Simulation summary

compound & case & method & remark & ¹⁷O quadrupole coupling constant (C_Q) [MHz] \\
\hline
amorphous InGaZnO4 (cooled at 270 K/ps) & O atom (bonded to 3 In and 1 Zn; 2.96 Å from the defect) at an O vacancy holding one H (charge +1; as H on metal; the missing O was bonded to 1 In and 3 Zn; nearest metals Zn at 1.9 Å, Zn at 2.3 Å, In at 2.6 Å, Zn at 2.9 Å and Ga at 3.2 Å) & LAK on r²SCAN geometries & such values missed their lab check; a learned potential made the glass; includes a lasting rearrangement of the glass & -1.84 \\